According to r2SCAN+rVV10//rev-vdW-DF2, SiBrCH3 bound to the Si-terminated (210) face of TiSi (unit cell with b < c < a) (remark: the same calculation in rev-vdW-DF2 missed its lab check) has a ΔEf [CH4(g)/SiH4(g)/HBr(g)/H2(g) reference] of -1.50 eV.
At the r2SCAN on HSE06 geometries level, Au on Si's site in α-quartz SiO2 (P3221) (charge 0, spin 1/2, about C1 symmetry, nucleus: Si with 4 O at 1.60 to 1.65 Å, 1.65 Å from the atom with the most spin) (remark: the isotropic part lacks core polarization) shows an isotropic part of the ²⁹Si hyperfine tensor of 14.4 MHz and a ²⁹Si anisotropic HFCC A_aniso (A∥ = A_iso + 2A_aniso) of -0.35 MHz.
At the r2SCAN with semicore states level, an O atom (bonded to 1 Ga and 2 Zn at 1.83 to 1.92 Å) in InGaZnO4 (amorphous) (defect-free, quenched sample 3) (remark: such values missed their lab check; a learned potential made the glass) shows a ¹⁷O quadrupole coupling C_Q (eQV_zz/h) of 5.84 MHz.
According to r²SCAN, an O vacancy holding one H in amorphous In-Ga-Zn oxide (In:Ga:Zn = 3:1:2) (charge +1, with H bonded to Zn at 1.80 Å, In at 1.90 Å, and 2.68 Å from the nearest O) (remark: a learned potential made the glass; this method's wavenumbers just missed their lab check) has a frequency of the highest harmonic H mode of 1409 cm-1 and a Bader charge on H of -0.45 e.
According to PBEsol on r2SCAN+rVV10 geometries, the 180° domain boundary on (11-20) in wurtzite Al0.917Sc0.042B0.042N (the armchair inversion boundary, one random arrangement of 240 sites) (remark: not checked against measurements) has a domain-wall energy of 276 mJ/m² and an average Peierls-type barrier for one-step motion of a flat domain wall of 252 mJ/m².
At the GGA-PBEsol level, the Σ75 (7-51)[11-2] symmetric tilt grain boundary in CsCl-type RuAl (remark: not checked against measurements; may depend on the cell's size) shows a W_sep (work of separation) of 3.82 J/m².
According to a collision-limit estimate on ωB97M-V//PBE0-D3(BJ), the gas-phase reaction Ta(NtBu)(OEt)3 → Ta(NtBu)(OEt)2 + OEt (remark: not checked against measurements) has a log10 k∞ (s⁻¹), upper bound, 200 °C of -30.1, a log10 k∞ (s⁻¹), upper bound, 300 °C of -21.1 and a log10 k∞ (s⁻¹), upper bound, 400 °C of -14.8.
At the optB88-vdW//rev-vdW-DF2 level, atomic Ir adsorbed on Ir(111) precovered with 7.8 CO per nm² (1.03 nm² cell) (remark: the same calculation in rev-vdW-DF2 missed its lab check on clean surfaces) shows a formation energy, Ir(s) reference of 1.93 eV and an E_ads − E_ads(clean surface), positive if weaker of 0.20 eV.
According to HSE, Mg,Ta-codoped polar orthorhombic ZrO2 (Pca2₁) with 3.12% Mg and 6.25% Ta on the cation sites (stress-free, one quasi-random Zr29Ta2MgO64 cell, single domain, axis 1 the long one and 3 along the polarization as counted from fluorite) (remark: not checked against measurements) has a piezoelectric coefficient d33 of -1.7 pm/V, a piezoelectric coefficient d31 of -5.5 pm/V, a piezoelectric coefficient d32 of -2.3 pm/V, a piezoelectric coefficient d15 of -4.7 pm/V, a piezoelectric coefficient d24 of 7.3 pm/V and a substrate-clamped piezoelectric response d33,f along c of -3.74 pm/V.
According to r2SCAN+rVV10, Be-doped tetragonal (P42/nmc) ZrO2 with Be on 3.12% of cation sites and compensating vacancies on 1.56% of O sites (clamped to the polar phase's (111) plane at 0% biaxial strain, in its own lowest orientation, one quasi-random Zr31BeO63 cell) (remark: this method missed its lab check) has a mean static dielectric constant at fixed strain of 40.8, a static ε^S33 in the film frame, fourfold axis at ~55° to the film normal of 37.1, an ε_min^S (static, smallest principal value) of 19.7, a middle eigenvalue of the static dielectric tensor at fixed strain of 46.1 and a highest principal static k value at fixed strain of 56.7.
At the PBEsol ΔSCF on r2SCAN+rVV10 geometries level, a Cl atom (bonded to 3 Cu of the surface) of the adsorbed product of the step MoO2Cl2 → MoO2Cl* + Cl* on Cu(111) (clean surface) (coverage 1.14 per nm²) (remark: not checked against measurements; the product may have lower forms) shows a chemical shift of the chlorine 2p3/2 binding energy relative to chlorine bonded to molybdenum in MoO2Cl2 vapour, corrected by adding the work function of the adsorbate-free surface of -3.27 eV.
At the ωB97M(2)//PBE0-D3(BJ) level, the gas-phase reaction BMe(NH2)2 → BMe(NH2) + NH2 (remark: not checked against measurements) shows an enthalpy of bond dissociation at 298 K of 537.9 kJ/mol.
At the HSE06+D3(BJ) level, a regular Hf-O bond near the interface of amorphous HfO2 on monolayer WSe2 (2.4 Å into the amorphous HfO2 from interface 1, total charge 0, reaction: Hf-O + H2O → Hf-OH + H-O) (remark: one path at one site in one model; the end is hardly a minimum; the products have a lower arrangement; not checked against measurements) shows an activation energy of the reverse reaction of 0.02 eV and a reaction energy ΔEr (EFS − EIS) of 1.01 eV.
At the harmonic transition-state theory on r2SCAN+rVV10//rev-vdW-DF2 level, the reaction TiCpCl3* + SiH3* → TiCpCl2* + SiH3Cl* on Si-terminated C54-TiSi2(111) (remark: the same calculation in rev-vdW-DF2 missed its lab check on barriers; a pose with a barely broken bond is lower; only an estimate, as no saddle converged) shows a log10 of the reverse rate coefficient in s⁻¹ per surface site at 300 °C, for unit coverages of the reacting species of 8.2.
According to r2SCAN+rVV10, the reaction Mo(CO)6 → Mo(CO)5* + CO at a full inhibitor layer of butylamine (bound by BuNH2 → C4H11N*; 1.7 per nm²), less one molecule per cell, on amorphous Si3N4 film surface with NH2 and NH site densities of 4.3 and 4.3 nm⁻², respectively (1.16 nm² cell) (remark: one patch of a glass that a learned potential made; the slab has a lower form) has a net Bader charge of the reacting N atom at the TS of -1.54 e, a net Bader charge of the reacting Mo atom at the TS of 1.46 e and a net Bader charge of the reacting C atom at the TS of 1.14 e.
At the r2SCAN-D4//ωB97X-D3(BJ) level, gaseous MoCl(NH2)⁻ (sextet, anion of: amidochloromolybdenum) (remark: a ground state's spin is unsure) shows an electronic energy of the quartet relative to the sextet of 0.48 eV.